formula	case	theory	E_vac − E_CBM [eV]
Li3ScGa2S6 (lithium scandium gallium sulfide)	ultrathin sheet, keeping the Li3AlGa2S6 lattice	HSE	3.9